DFT results

| compound | symmetry | case | functional | remark | result |
|---|---|---|---|---|---|
| PdWNb<sub>6</sub> | I4/mmm | Mo substitutional on Nb (next to 12 Nb, 1 Pd and 1 W), 1-in-24 replacement | r²SCAN | - | a 4.602 angstrom; c lattice constant 13.05 angstrom; average of the 14 shortest interatomic distances from the doping site 2.996 angstrom; ΔV<sub>atom</sub>/V<sub>atom</sub> -0.481 % |
| Ga<sub>3</sub>InPAs<sub>3</sub> | R3m | neutral Ga vacancy (site 2 of 3), 32-atom cell, chemical potentials of the pure elements | HSE | doubtful: it includes the strain energy of another functional's geometry | energy of formation 4.74 eV |
| MoTiSSe<sub>3</sub> | P-6m2 | - | r2SCAN+D3(BJ) | - | N(E) within ~0.4 eV of E<sub>F</sub> 0.326 states/eV per atom |
| Ga<sub>8</sub>AsSb<sub>7</sub> | P2 | neutral antisite As on the Ga sublattice (site 2 of 4), 32-atom simulation cell | r²SCAN | - | average nearest-neighbor outward relaxation at the defect site 0.127 angstrom; maximum host-atom displacement 0.128 angstrom |
| PdGeS<sub>3</sub> | Cmc2<sub>1</sub> | two-dimensional (2D) nanosheet, 3 ML | r2SCAN+rVV10 | - | cleavage energy 0.27 J/m² |
| Pt<sub>5</sub>ScP | P4/mmm | neutral Sc vacancy, 28-atom cell, chemical potentials of the pure elements | r2SCAN-L | doubtful: it includes the strain energy of another functional's geometry | energy of formation 4.66 eV |
| Fe₂Si₂Tm | I4/mmm, no. 139 | - | MS-B86bl | - | N(E) within ~0.2 eV of E<sub>F</sub> 1.442 states/eV per atom; spin polarization ratio near the Fermi energy -74.70 %; maximum atom-resolved spin moment 1.564 Bohr magnetons |
| AlIn<sub>8</sub> (100) surface | I4/mmm | d<sub>slab</sub> = 5.1 Å | HSE | - | calculated band gap E<sub>g</sub> 0.00 eV |
| BiBaO<sub>3</sub> | P-1 | - | r²SCAN | - | median photon energy of the optical transitions 2.668 eV |
| SnGaIr<sub>2</sub>Sr | P4/nmm | neutral Ir vacancy (4-fold site), 30-atom simulation cell | GGA-PBEsol | - | N(E) within ~0.4 eV of E<sub>F</sub> 0.507 states/eV per atom |
| Au<sub>2</sub>Sr<sub>2</sub>Sb | Immm | - | r²SCAN | - | N(E) within ~0.2 eV of E<sub>F</sub> 0.415 states/eV per atom |
| YBiO2I2 | P4mm | sheet, 2 layers | HSEsol | - | calculated band gap E<sub>g</sub> 2.21 eV |